First-principles data

## monolayer of MoS2, then modified (added F: 5.7 per nm²), recoil ejection of MoF6S2 from the surface, kick along the outward normal to the group MoF6S2 as a whole, which has 1 Mo-S bond to the surface and whose Mo lies 2.59 Å below the highest atom, 1.40 nm² cell at 0 K, one trajectory after a recoil of 0.5506 eV
r2SCAN molecular dynamics results
local moment μ(MoF6S2) (within atomic spheres, t = 86.5 fs): 0.00 Bohr magnetons
local moment μ(MoF6S2) (within atomic spheres, t = 191.11 fs): 0.00 Bohr magnetons
local moment μ(MoF6S2) (within atomic spheres, t = 338.22 fs): 0.11 Bohr magnetons